DFT results

Task: estimate the HSE result for polar orthorhombic Hf₀.₅Zr₀.₅O₂ (space group Pca2_1) with 6.25% of the cations replaced by Ca and 12.5% by Nb (σ = 0, single SQS configuration, Hf₁₃Zr₁₃Nb₄Ca₂O₆₄) (remark: not checked against measurements).
Answer: B_H 186 GPa and shear modulus (Voigt–Reuss–Hill average) 100 GPa

Q: What does RPBE//PBE0-D3(BJ) give for the gas-phase reaction SiH2Cl2 → SiHCl2 + H (remark: not checked against measurements)?
A: The reaction enthalpy at 298 K is 346.5 kJ/mol.

Q: What does r2SCAN+rVV10 give for the polar o-phase of ZrO₂ (Pca2_1) with Sn substituting 3.12% of the cations and 3.12% of the O sites left vacant without charge compensation (unstressed, a single quasi-random Zr₃₁SnO₆₂ supercell, uniform P reversal in which polar and spacer layers trade places)?
A: The V/N_cation at the transition state is 34.05 Å³ and the calculated electronic band gap (at the transition state) is 1.95 eV.

Q: What does r²SCAN give for a regular Si-O bond near the interface of nitrided SiO2 on 4H-SiC(11-20) (0.7 Å into the amorphous SiO2 from interface 1, total charge 0, reaction: Si-O + H2 → Si-H + H-O) (remark: one path at one site in one model; only H's modes are counted; not checked against measurements)?
A: The ZPE correction to the forward barrier (H) is 0.025 eV, the ΔZPE of the forward barrier for D is 0.018 eV, the ΔE_ZPE,rev (H) is -0.140 eV, the ZPVE correction to the reverse reaction barrier with D is -0.099 eV, the zero-point energy contribution to ΔE of reaction, with hydrogen is 0.165 eV and the difference in zero-point energy between products and reactants, with deuterium is 0.117 eV.

Q: What does r2SCAN+rVV10//rev-vdW-DF2 give for *CH₂CHCO + *O → *CHCHCO + *OH on Rh(111) (remark: not checked against measurements; the slab's lower magnetic state isn't used)?
A: The surface reaction energy ΔE, each adsorbate in its own cell is 0.15 eV.

Task: estimate the rev-vdW-DF2//r2SCAN+rVV10 result for the reaction Hf(C2H5)* + 3 F* → HfF3(C2H5)(g) at the added Hf atom (originally bonded to 6 F) on HfF₄(100) carrying one additional HfF₄ formula unit (1.52 nm^2 surface supercell) (remark: not checked against measurements).
Answer: ΔE_des of the etch product 1.32 eV

Q: What does rev-vdW-DF2 give for Ru(101̄5) with adsorbed CCHCHC(O)CHC?
A: The smallest bond length between C of the adsorbate and Ru of the surface is 2.00 Å, the smallest bond length between O of the adsorbate and Ru of the surface is 2.21 Å, the length of the longest C-C bond within the adsorbed species is 1.46 Å and the adsorbate C–O bond length is 1.32 Å.

Task: estimate the HISS result for an O vacancy near the interface of SiO2 on Si0.75Ge0.25(001) strained to Si (2.1 Å into the amorphous SiO2 from interface 2, at a site bonded to 2 Si) (remark: one site in one model; shallow levels aren't counted).
Answer: equilibrium defect charge state across the full band gap of Si₀.₇₅Ge₀.₂₅ 0.00 e

Q: What does r2SCAN with semicore states give for an O atom (bonded to 3 In at 2.05 to 2.11 Å) in InGaZnO₄ (amorphous, low density, 5.53 g/cm³) (quenched structure 3, no defects) (remark: such values missed their lab check; a learned potential made the glass)?
A: The ¹⁷O quadrupolar coupling constant C_Q is 5.04 MHz.

Task: estimate the r²SCAN result for the (40-41) twin boundary in WC-type MoP (remark: not checked against measurements).
Answer: separation energy per unit area with respect to the crystal's relaxed free surfaces 3.12 J/m2 and ideal work of cleavage of the bulk crystal on the GB planes 4.57 J/m2

Q: What does r²SCAN give for a surface Si vacancy on Lu/Si-terminated LuSi(001) (CrB structure) (surface reconstruction not considered) (remark: not checked against measurements; may include the magnetism of the slab's underside; uses lower magnetic states in which it wasn't relaxed; this ideal face wouldn't be stable in equilibrium)?
A: The Vineyard hopping prefactor ν, [100] direction is 32 THz and the size of the imaginary frequency along the reaction coordinate at the transition state, migration along [100] is 2.2 THz.

Task: estimate the rev-vdW-DF2//r2SCAN+rVV10 result for the reaction Mo(CO)6 → Mo(CO)5* + CO on Si(100)-(2×1):Cl with one Cl per dimer atom (simulation cell cross-section 1.18 nm²) (remark: not checked against measurements).
Answer: adsorbed-product state energy with respect to the isolated reactants 0.91 eV, ΔE, separated reactants → separated products 1.03 eV and E_des of the gaseous product 0.13 eV

Task: estimate the LDA result for anatase-type TiO₂ containing 1 oxygen vacancy and 1 Ti-site Ca for every 12 formula units (lowest-energy configuration found, zero stress, space group Cm, ideal anatase axes with a ≤ b) (remark: the same calculation in PBEsol on the r2SCAN+rVV10 structure missed its lab check).
Answer: ε_∞ along a 5.94, b-axis optical permittivity 6.23 and optical dielectric constant along the c axis 5.81

Q: What does PBE0-D3(BJ)//ωB97X-D3(BJ) give for gaseous InH3(SMe2) (name: (dimethyl sulfide)trihydridoindium) (remark: not checked against measurements; DFT may falsely share the charge between the ion's pieces)?
A: The adiabatic ionization potential (cation consists of loosely bound fragments) is 7.98 eV.

Q: What does HSE06 on r2SCAN geometries give for an O atom (bonded to 2 Ga and 1 Zn; 3.09 Å from the defect) at an O vacancy holding one H (charge -1; as H on metal; the missing O was bonded to 1 Ga and 2 Zn; nearest metals Zn at 2.0 Å, Zn at 2.0 Å, Ga at 2.1 Å, In at 2.6 Å and Ga at 3.3 Å) in amorphous 5:1:3 indium-gallium-zinc oxide (remark: such values missed their lab check; a learned potential made the glass; metals trap two of the electrons, and in HSE06 such forms are almost never as stable as charge +1)?
A: The ¹⁷O quadrupolar coupling constant C_Q is 6.01 MHz.

Task: estimate the r2SCAN-D4//ωB97X-D3(BJ) result for the reactant complex of the gas-phase insertion MoO2I2 + SiF2 → MoO2(SiF2I)I (singlet) (remark: not checked against measurements).
Answer: ΔH_298 with respect to the isolated reactants -40.8 kJ/mol

Q: What does optB88-vdW//rev-vdW-DF2 give for the H adatom on Si-terminated C54-TiSi₂(111) with 15.4 preadsorbed Si atoms per nm² (cell cross-section 1.82 nm^2) (remark: the same calculation in rev-vdW-DF2 missed its lab check on clean surfaces; the surface itself rearranges; the layer rearranges into a lower form than its reference; the layer is metastable; the clean surface's cell may differ in width)?
A: The shift in adsorption energy vs. the clean surface (positive if weaker) is -0.48 eV.

Task: estimate the r²SCAN result for 1/2[11̄0](110) slip in Ag (Fm3̄m).
Answer: modulus of the Burgers vector for this slip 2.903 Å

Task: estimate the DD-RSH-CAM result for Li at the Al position (Li_{Al}) in CuAu-I AlAs₂Ga (atomically ordered alloy) (remark: a further charge may be stable).
Answer: highest stable charge state 0.00 e and lowest charge state that is stable -2 e

Q: What does scalar-relativistic LDA give for an isolated pair of neutral He and Te atoms (lowest electronic state found, relative to the separate atoms) (remark: not checked against measurements)?
A: The potential energy of interaction with the atoms 0.1 Å apart is 6962.3 eV, the potential energy of interaction with the atoms 0.125 Å apart is 4810.8 eV, the potential energy of interaction with the atoms 0.15 Å apart is 3512.9 eV, the potential energy of interaction with the atoms 0.2 Å apart is 2096.5 eV, the potential energy of interaction with the atoms 0.25 Å apart is 1352.0 eV and the potential energy of interaction with the atoms 0.3 Å apart is 903.4 eV.

Task: estimate the r2SCAN+rVV10 result for monoclinic (P21/c) ZrO2 with N on 3.12% of the anion sites and F on 3.12% of the anion sites (Zr₃₂O₆₀N₂F₂ supercell, zero stress).
Answer: effective coordination number of fluorine 2.9 and average length of bonds to F 2.223 Å

Task: estimate the CCSD(T)//ωB97X-D3(BJ) result for the gas-phase dissociative electron attachment e⁻ + CF3COMe → CF3CO + CH3⁻ (parent molecule: 1,1,1-trifluoroacetone) (remark: not checked against measurements).
Answer: thermodynamic threshold energy at 0 K 3.74 eV

Q: What does ωB97M-V//ωB97X-D3(BJ) give for the gas-phase MoO₂I₂ + Zn(C₂H₅)₂ ligand-exchange product complex before dissociation into MoO₂(C₂H₅)I and Zn(C₂H₅)I (in the singlet electronic state) (remark: not checked against measurements)?
A: The ΔH_298 with respect to the isolated reactants is -105.9 kJ/mol.

Task: estimate the transition-state theory on HSE06-D3(BJ)//r2SCAN+rVV10 result for tricarbonyl(cycloheptatriene)molybdenum adsorbed on a full inhibitor layer of butylphosphonic acid (bound by BuPO3H2 + OH* → PC4H10O3* + H2O; 5.4 per nm²) on amorphous Al2O3 with 7.2 OH per nm² (1.11 nm² cell, gas at 10 Pa) (remark: not checked against measurements; one patch of a glass that a learned potential made; the reference layer relaxed to a lower form; the slab has a lower form; with estimated vibrations).
Answer: log10 θ_eq of the intact molecule at 250 °C, neglecting reactions -8.0